First-principles data

hexagonal Bi1 La1 Ni1 (space group P63/mmc, #194) (on the lattice of LaNiSb) was studied in DFT (r2SCAN), where its density of states within about 0.2 eV of the Fermi level equals 0.456 states/eV per atom and its largest spin moment on one atom equals 0.000 μB. Cu2CdSnSe2Te2 (space group Fmm2) was studied in PBEsol+D3(BJ), where its density of states within about 0.2 eV of the Fermi level equals 0.082 states/eV per atom.